Calculated properties

r2SCAN gives HfIrSi (P-62m, no. 189) an energy of formation of -1.1 eV per atom.

In experiments on Bi2O3 (P21/c), the formation enthalpy is -573.9 kJ/mol. r2SCAN+rVV10 gives Bi2O3 (bismuth sesquioxide) (R-3c, no. 167) an energy of formation of -1.3 eV per atom.